We ran HSE06 hybrid DFT on Pd_Si–H_i in Si-I (charge 0, spin 1/2, about C1 symmetry, nucleus: Si with 3 Si at 2.33 to 2.37 Å, 1 Pd at 2.41 Å and 1 H at 2.57 Å, with the most spin) (remark: the isotropic part lacks core polarization) and found that its ²⁹Si principal hyperfine coupling constant (smallest in magnitude) is -123 MHz, its median-magnitude eigenvalue of A(²⁹Si) is -123 MHz and its ²⁹Si principal hyperfine coupling constant of largest magnitude is -213 MHz.